Calculated properties

Q: What does optB88-vdW give for Rb$_{4}$SnGe$_{3}$Sb$_{2}$Bi$_{2}$ (Cm, monoclinic) (remark: doubtful: it includes the strain energy of another functional's geometry)?
A: The ΔE$_{mix}$ vs. P3m1 Rb$_{2}$Sn$_{2}$SbBi and P3m1 Rb$_{2}$Ge$_{2}$SbBi is 8.322 meV per atom.